First-principles data

Q: What does RPBE//rev-vdW-DF2 give for the surface step Zn(C$_{2}$H$_{5}$)(acac)* → Zn(C$_{2}$H$_{5}$)* + acac* on the Pt(111) surface (acac: acetylacetonate) (remark: a bond is so stretched that an adsorbate may be little more than its pieces; a pose with a barely broken bond is lower)?
A: The E$_{TS}$ − E$_{IS}$, with the adsorbed reactant as initial state is 0.14 eV.

Task: estimate the r2SCAN+rVV10 result for the band of the rock of SiH2 bonded to two Ge (one mode per cell) at the reacting site before the step Cl* + H* → HCl(g) (with both atoms from the first of two neighbouring top atoms that aren't dimerised (SiH-Cl and SiH-H); each site atom also has an outer H) on 1 ML Si/Ge(001)-2×1, otherwise H-covered (2.6 nm² cell) (remark: not checked against measurements).
Answer: I$_{IR}$ per cell (E ⊥ surface) 0.0 km/mol

Q: What does LAK on r2SCAN geometries give for wurtzite CdS (P63mc) with Al on 6.25% of the Cd sites (1.2×10²¹ cm⁻³) (periodic array of neutral dopants, at the undoped r2SCAN+rVV10 lattice, no spin-orbit coupling) (remark: not checked against measurements)?
A: The doping-induced shift of the lowest VBM-derived level is -0.537 eV, the spectral weight w of the lowest-lying state split from the VB edge is 9 %, the dopant-induced energy shift of the second-lowest-lying state split from the valence-band edge is -0.057 eV and the spectral weight carried by the second-lowest component of the split valence band maximum is 80 %.

Task: estimate the HSE06 on r2SCAN geometries result for a Zn atom (bonded to 5 O at 2.02 to 2.22 Å) in amorphous Ga-Zn oxide (Ga:Zn = 1:1) (defect-free, quenched sample 5) (remark: such values missed their lab check; a learned potential made the glass).
Answer: zinc-67 quadrupolar coupling C_Q 11.5 MHz

Q: What does r2SCAN+rVV10 give for one He atom in non-crystalline Y$_{2}$O$_{3}$ (at one cell's lowest site, centred 2.46 Å from the nearest atom of the undisturbed glass, closest contact He to O 2.59 Å, at rest) (remark: a learned potential made the glass)?
A: The net Bader charge of the helium atom is -0.04 e, the maximum displacement d$_{max}$ of any glass atom is 0.15 Å and the distortion energy of the glass matrix is 0.02 eV.

Task: estimate the DFT-HSE06 result for interstitial O near the interfaces of HfO$_{2}$ on an interfacial SiO$_{2}$ layer on Si(001) (0.1 Å into the amorphous SiO2 from interface 2, the first interface of SiO2 with HfO2, bonded to 1 Hf + 1 O + 1 Si at charge 0, bonded to 1 Hf + 1 Si at charge -2) (remark: one site in one model; one charge is only metastable; its depth differs with its charge; this method missed its lab check; includes rebonding).
Answer: mass-weighted atomic displacement on charge capture or emission, ΔQ (0/-1) 5.8 amu^½ Å

Task: estimate the DFT-HSE06 result for palladium substituting for silicon ($\mathrm{Pd_{Si}}$) in 4H-silicon carbide (#186) (4H polytype, charge 0, spin 1, on the hexagonal site of Si, about Cs symmetry, nucleus: C with 3 Si at 1.84 to 1.85 Å and 1 Pd at 2.10 Å, 2.1 Å from the atom with the most spin) (remark: the ground state is unsure).
Answer: carbon-13 contact hyperfine coupling 30.1 MHz, axial component b of the carbon-13 hyperfine tensor (A∥ = a + 2b) 14.2 MHz, atomic spin population (Voronoi partitioning) 0.327 electrons, s-projected spin magnetization within the atom's PAW sphere 0.014 electrons and p-orbital spin population in the atom's PAW sphere 0.166 electrons

Q: What does rev-vdW-DF2//r2SCAN+rVV10 give for the etch step HF(g) → F (on 3 Zn) + H (on 1 O), with the surface's O-Zn parted (HF splitting its H-F bond, starting over Zn and O) on fluorinated wz-ZnO(10$\bar{1}$0), 11.9 F/nm² (1.34 nm² cell) (remark: not checked against measurements; a higher saddle may lie on the way; a lower path may exist; the saddle covers only a later part of the step; the surface is metastable, as it has a lower form)?
A: The energy barrier measured from the path's initial state is 0.06 eV, the barrier height relative to the separated reactants is -0.68 eV and the overall activation energy (maximum energy increase from any state to any subsequent state) is 0.06 eV.

Task: estimate the HSE06 on r2SCAN geometries result for an H atom (of a hydroxyl; nearest O at 0.981 and 2.07 Å; its O has Zn at 2.10 Å (which has 3 O), In at 2.30 Å (6 O), In at 2.36 Å (6 O)) at interstitial H (charge -1; as a hydroxyl; nearest metals In at 2.6 Å, Zn at 2.8 Å, In at 2.8 Å, In at 2.9 Å and In at 3.0 Å) in amorphous multicomponent oxide with In, Ga and Zn cations in a mole ratio of 3:1:1 (remark: such values missed their lab check, which had only other elements; a learned potential made the glass; it may ionize in a larger cell; metals trap two of the electrons, and in HSE06 such forms are almost never as stable as charge +1; includes a lasting rearrangement of the glass).
Answer: nuclear quadrupole coupling constant C_Q of ²H 0.253 MHz and EFG tensor asymmetry 0.02

Task: estimate the PBE0-D3(BJ)/SMD//B3LYP-D4 result for the aqueous reaction Si(NHSiH$_{3}$)(NH$_{2}$)$_{2}$-NH$_{2}$ + H$_{2}$F$_{3}$⁻ (Si–N scission, SiN_x cluster model) (3 further explicit waters, etchant at 1 mol/L, an alternative to the lowest path found, associative path) (remark: this method missed its lab check; ωB97M-V's Si-N barriers are far below those from measured etch rates).
Answer: overall free-energy barrier ΔG‡ (25 °C, largest climb from the reactants or any earlier minimum) 30.7 kJ mol⁻¹

Q: What does DFT-HSE06 give for the calcium–copper complex ($\mathrm{Ca_{Hf}}$–$\mathrm{Cu_{i}}$) in baddeleyite-type hafnium oxide (in its lowest form at each charge) (remark: not checked against measurements)?
A: The charge-state -1 relaxation volume, Fermi level pinned to the valence band edge is 13.3 Å3, the relaxation volume for q = -1, E$_{F}$ at the CBM is 13.2 Å3, the dΔE_f/dε for (001) in-plane biaxial strain (positive in tension), q = -1, ε$_{F}$ = 0 at the VBM is -268 meV/% and the strain sensitivity of the charged-state formation energy at the VBM, q = -1, uniaxial tensile stress along [100], signed per unit tensile strain is -118 meV/%.

Task: estimate the r2SCAN+rVV10 result for the reaction In(CH3)3(g) → In(CH3)2* + CH3* (dissociative adsorption; In(CH3)2 goes to the As atom and CH3 to the In atom) at a threefold atom at the trench's edge and the dimer atom that it bears (bare In and bare As) on clean (001) surface of InAs in the β2(2×4) structure (2.96 nm² cell) (remark: this method missed its lab check on barriers; no saddle was found; the barrier from the intact adsorbed state is unknown).
Answer: activation barrier from the start of the path 0.00 eV

Q: What does B2GP-PLYP-D3(BJ)//ωB97X-D3(BJ) give for the gas-phase dissociative ionization e⁻ + Zr(GeH3)(NMe2)3 → Zr(GeH3)(NMe2)2 + NMe2⁺ (rearranged) + 2 e⁻ (remark: not checked against measurements)?
A: The E$_{th}$ (thermochemical, 0 K) is 9.91 eV.

Q: What does DFT-HSE06 give for C on Si's site with added F near the interface of SiO2 on the polar faces of 4H-SiC (5.8 Å into the 4H-SiC from interface 1, the Si face, (0001), of 4H-SiC against SiO2) (remark: one site in one model)?
A: The integrated spin density in charge state -1 is 0.00 μ_B.

Q: What does BEEF-vdW on rev-vdW-DF2 geometries give for an ordered monolayer of the carboxylic acid C13H10O2 (R-COOH → RCOO* + ½ H2, R = biphenyl-4-yl) on bare Ir(111) (5.24 molecules per nm², 2 per cell) (remark: this kind of calculation missed its lab check; such changes were mostly too negative)?
A: The work function shift ΔΦ on coating is -2.36 eV.

Task: estimate the r2SCAN on HSE06 geometries result for the gold–chromium complex ($\mathrm{Au_{Si}}$–$\mathrm{Cr_{i}}$) in diamond cubic silicon (charge -1, spin 2, about Cs symmetry, nucleus: Si with 3 Si at 2.34 to 2.36 Å, 1 Au at 2.48 Å and 1 Cr at 2.68 Å, 2.68 Å from the atom with the most spin, mean of 2 alike) (remark: sensitive to the k-mesh).
Answer: atomic spin population (Voronoi partitioning) -0.078 electrons

Task: estimate the r2SCAN molecular dynamics result for one impact of a neutral 35 eV Ar atom on GaN(0001) at an Cl coverage of 3/4 relative to the outermost Ga atoms (incident along the normal, on a line that passes 1.42 Å from Cl 1.8 Å above the top and 0.16 Å from Ga 0.1 Å below the top, slab at 0 K) (remark: not checked against measurements; one trajectory, not a mean).
Answer: number of bonds of the slab remaining broken among retained atoms, after relaxation 8 and number of bonds created between the surviving slab atoms after relaxation 6

Task: estimate the PBEsol on r2SCAN+rVV10 geometries result for a Pca2_1 Hf$_{0.5}$Zr$_{0.5}$O$_{2}$ (001) slab in vacuum (3 cation layers) (polar axis c, Hf and Zr in alternate planes, 1×2 cell, with 1 × (O²⁻ added on the positive face and O²⁻ taken off on the negative face) per 53 Å² cell) (remark: not checked against measurements; it may have no barrier to the lower form; only metastable).
Answer: E$_{surf}$ (mean of both faces) 1.9 J m-2, excess energy over the monoclinic bulk crystal (space group P21/c) 1083.3 meV per cation and vacuum-level shift on going from the negatively to the positively polarised face 0.69 eV

Q: What does HSE06 ΔSCF on r2SCAN+rVV10 geometries give for a C atom (bonded to 3 H and C; one of 8 alike) of intact adsorbed Hf(OiPr)4 on amorphous SiO$_{2}$ surface with OH at an areal density of 4.1 nm⁻² (coverage 0.34 per nm²) (remark: its lab check passed, but had no case like this; one small patch, and a learned potential made the glass; the surface is metastable, as it has a lower form; at best metastable, as a reacted form is lower)?
A: The C 1s binding energy (referenced to the vacuum level of the adsorbate-free surface, calibrated to one measured line) is 289.98 eV.

Task: estimate the RPBE//r2SCAN+rVV10 result for the reaction CuCl2(PMe3)* + 2 H* (on O) → Cu vacancy holding 2 H + CuCl2(PMe3)(g) at a top Cu atom (originally bonded to 3 O) on clean CuO(111) surface (1.39 nm² cell) (remark: not checked against measurements; a state may be metastable; another spin state is close in energy; its electronic state is in doubt; r2SCAN+rVV10 distorts this crystal's cell).
Answer: desorption energy of the volatile etch product 0.57 eV

Task: estimate the DFT (LDA) result for cubic zinc-blende ZnO with Y substituted on 4.17% of the cation sites and 2.08% of the cation sites left vacant for charge compensation (stress-free, one quasi-random Zn45Y2O48 cell) (remark: not checked against measurements).
Answer: total energy difference with respect to the wurtzite phase 17.3 meV per formula unit

Task: estimate the HSE06 on r2SCAN geometries result for an O atom (bonded to 3 In and 1 Zn at 1.95 to 2.26 Å) in amorphous In-Zn mixed oxide with a molar In-to-Zn ratio of 2:1 (defect-free, quenched sample 5) (remark: such values missed their lab check; a learned potential made the glass).
Answer: nuclear quadrupole coupling constant C_Q of ¹⁷O -2.30 MHz

Q: What does DFT-r2SCAN give for B migration along the Σ5 (310)[001] symmetric tilt grain boundary in fcc Cu (remark: this method missed its lab check)?
A: The E$_{seg}$ relative to the most stable bulk Cu site (negative = bound) is -1.65 eV.

Task: estimate the r2SCAN+rVV10 result for a polar o-phase (Pca21) Hf$_{0.5}$Zr$_{0.5}$O$_{2}$ (111) layer between two grounded Pt (111) contacts (6 cation planes thick, ordered alloy, fcc Pt strained to fit the film, abrupt single-domain model, polarization counted from cubic fluorite, with 1/2 H added for each outermost cation at its top interface, polarized away from the top interface, planes counted from the interface that the polarization points away from) (remark: not checked against measurements).
Answer: out-of-plane polar off-centering of cations relative to anions in cation plane 1 0.13 Å, out-of-plane polar off-centering of cations relative to anions in cation plane 2 0.18 Å, out-of-plane polar off-centering of cations relative to anions in cation plane 3 0.18 Å, out-of-plane polar off-centering of cations relative to anions in cation plane 4 0.18 Å, out-of-plane polar off-centering of cations relative to anions in cation plane 5 0.18 Å and out-of-plane polar off-centering of cations relative to anions in cation plane 6 0.24 Å

Task: estimate the r2SCAN on r2SCAN+rVV10 geometries result for reacted Hf(MeCp)2Me(OMe) (split into C13H17HfO (on O) and CH3 (on Cu)) on clean Cu$_{2}$O(111) surface (coverage 0.81 per nm²) (remark: another termination may be more stable; the surface is metastable, as it has a lower form; includes a rearrangement of the slab; other products may be lower).
Answer: ΔE$_{vac}$ relative to the adsorbate-free surface -1.22 eV

Task: estimate the HSE06-D3//r2SCAN+rVV10 result for atomic N adsorbed on GaAs(110), with one OH on each top Ga and one H on each top As (coverage 0.74 per nm², reacted: NH (with H from the surface, on As and Ga)) (remark: not checked against measurements; the surface is metastable, as it has a lower form; other products may be lower).
Answer: reaction energy for chemisorption from the gas, with reaction at the surface (negative = exothermic) -3.78 eV

Task: estimate the transition-state theory with Eckart tunneling on ωB97M-V//ωB97X-D3(BJ) result for the gas-phase proton-transfer reaction Ni(CH$_{2}$CHCH$_{2}$)$_{2}$ + HBr → Ni(CH$_{2}$CHCH$_{2}$)Br + CH$_{3}$CHCH$_{2}$ (remark: this method missed its lab check on rates).
Answer: high-pressure-limit log₁₀(reaction efficiency per collision) at 100 °C -7.6, high-pressure-limit log₁₀(reaction efficiency per collision) at 200 °C -6.8, high-pressure-limit log₁₀(reaction efficiency per collision) at 300 °C -6.2 and high-pressure-limit log₁₀(reaction efficiency per collision) at 400 °C -5.8

Q: What does PBEsol on HSE06 geometries give for the calcium–hafnium complex ($\mathrm{Ca_{Ga}}$–$\mathrm{Hf_{Ga}}$) in monoclinic gallium oxide (charge +1, spin 1/2, on the Ga site with 6 O at a mean 2.00 Å and the Ga site with 6 O at a mean 2.00 Å, about C1 symmetry, nucleus: Ga with 4 O at 1.80 to 1.91 Å, 1.91 Å from the atom with the most spin) (remark: the isotropic part lacks core polarization)?
A: The A$_{iso}$(⁶⁹Ga) is -55.1 MHz and the b(⁶⁹Ga) (axial hf term, A∥ = a + 2b) is 1.50 MHz.

Q: What does DD-r2SCAN give for the hafnium–oxygen complex ($\mathrm{Hf_{In}}$–$\mathrm{O_{i}}$) in IGZO (#10) (with its cations ordered, on the In site with 6 O neighbours at a mean 2.19 Å, net spin 1 μB at charge +2 and 0 μB at charge +1)?
A: The mass-weighted structural difference ΔQ = (Σ m$_{i}$ ΔR_i²)^½ between charge states +2 and +1 is 3.55 amu^½ Å and the maximum displacement of any atom between the q = +2 and q = +1 geometries is 0.19 Å.

Q: What does r2SCAN on HSE06 geometries give for a substitutional selenium impurity ($\mathrm{Se_{C}}$) in carbon (#227) (charge -1, spin 1/2, about Cs symmetry, nucleus: Se with 4 C at 1.84 to 1.87 Å, part of the defect and with the most spin) (remark: this charge is never the stable one; probably depends on the cell's size; the isotropic part lacks core polarization; in a test radical the isotropic part was over 25% off the all-electron value)?
A: The isotropic ⁷⁷Se hyperfine coupling constant is 52.4 MHz and the ⁷⁷Se dipolar hyperfine constant T (A∥ = A$_{iso}$ + 2T) is 121 MHz.

Task: estimate the RPBE//rev-vdW-DF2 result for the reaction Al(CH3CH(CH2)CH3)3* → Al(CH3CH(CH2)CH3)2* + CH3CH(CH2)CH3* on Al-terminated θ-CuAl2(001) (remark: no saddle, as the path falls straight to the products).
Answer: apparent activation energy along the proposed path, relative to the reactant in the gas phase 0.78 eV

Q: What does PBEsol on r2SCAN geometries give for silicon diffusion by exchange with a vacancy in hafnium carbide (#225) (on Hf's site, paired with a vacancy of Hf) (remark: the same calculation in r2SCAN missed its lab check; a lower path may be missing)?
A: The activation energy for diffusion with a frozen-in vacancy concentration is 2.30 eV.